1. mono-H-terminated Si(100)-(2×1) (one H bonded to each dimer atom), etch step H2O2(g) → H2O (near the surface, with no covalent bond to it) + O (on its neighbour Si and the site's own Si), with the surface's Si-Si (the named bond) parted (the first reaction of H2O2 near the Si-Si back bond of (*Si)2(*SiH)SiF), 1.18 nm² supercell: r2SCAN+rVV10 difference in zero-point energy between the transition state and the adsorbed state (TS minus adsorbed) -0.05 eV, ZPE correction to the transition-state energy (vs. separated reactants) 0.00 eV, ΔZPE of adsorption before reaction 0.05 eV, ZPE(product) − ZPE(separated reactants) 0.03 eV
2. α-quartz SiO2(0001) with a surface F density of 9.7 nm⁻², etch step (*O)SiF3 + FNO(g) → *ONO + SiF4(g) (FNO breaking the last Si-O back bond; once the site has reacted with 1 HF), cell area 1.44 nm²: r2SCAN+rVV10 zero-point energy term ΔZPE in the reaction barrier from the adsorbed state 0.02 eV, zero-point energy correction to the TS energy with respect to the isolated reactants 0.04 eV, ΔZPE for reactant adsorption 0.03 eV, change in zero-point energy from isolated reactants to isolated products 0.01 eV